Simulation summary

LaCuZn4 (space group P-6m2) by r2SCAN → hyperbolic spectral bandwidth Δ(ħω) 0.00 eV, interband ε2 averaged over 800–2500 nm 36
MgSc2NbN4 (space group P2/m) by r2SCAN → hyperbolic spectral bandwidth Δ(ħω) 0.46 eV, interband ε2 averaged over 800–2500 nm 0.80
PdAu5Ga4 (space group C2/m) by r2SCAN → hyperbolic spectral bandwidth Δ(ħω) 0.00 eV, interband ε2 averaged over 800–2500 nm 50
Mg8Pt2Ag (space group C2/m) by r2SCAN → hyperbolic spectral bandwidth Δ(ħω) 0.00 eV, interband ε2 averaged over 800–2500 nm 50
Hf2RhAl3 (space group R-3m) by r2SCAN → hyperbolic spectral bandwidth Δ(ħω) 0.00 eV, interband ε2 averaged over 800–2500 nm 39
CaIn6Bi (space group Cmmm) by r2SCAN → hyperbolic spectral bandwidth Δ(ħω) 0.00 eV, interband ε2 averaged over 800–2500 nm 79
SrCaPt2Ga4 (space group Amm2) by r2SCAN → hyperbolic spectral bandwidth Δ(ħω) 0.00 eV, interband ε2 averaged over 800–2500 nm 31
Ti2Ni9Al (space group P4/mmm) by r2SCAN → hyperbolic spectral bandwidth Δ(ħω) 0.00 eV, interband ε2 averaged over 800–2500 nm 41
LaY2In6 (space group P6/mmm) by r2SCAN → hyperbolic spectral bandwidth Δ(ħω) 0.00 eV, interband ε2 averaged over 800–2500 nm 35
Sr3Pd3Zn (space group Cmcm) by r2SCAN → hyperbolic spectral bandwidth Δ(ħω) 0.00 eV, interband ε2 averaged over 800–2500 nm 33
Y2In9Sn (space group P4/mmm) by r2SCAN → hyperbolic spectral bandwidth Δ(ħω) 0.00 eV, interband ε2 averaged over 800–2500 nm 79
Zr6GaSb2 (space group P-62m) by r2SCAN → hyperbolic spectral bandwidth Δ(ħω) 0.00 eV, interband ε2 averaged over 800–2500 nm 34
Ti4SbAsN2 (space group P-6m2) by r2SCAN → hyperbolic spectral bandwidth Δ(ħω) 0.00 eV, interband ε2 averaged over 800–2500 nm 39
YbAuCd (space group Pnma) by r2SCAN → hyperbolic spectral bandwidth Δ(ħω) 0.00 eV, interband ε2 averaged over 800–2500 nm 51
LaAu2Ga2 (space group P4/nmm) by r2SCAN → hyperbolic spectral bandwidth Δ(ħω) 0.00 eV, interband ε2 averaged over 800–2500 nm 33
Y3RuRh2 (space group Cmmm) by r2SCAN → hyperbolic spectral bandwidth Δ(ħω) 0.00 eV, interband ε2 averaged over 800–2500 nm 32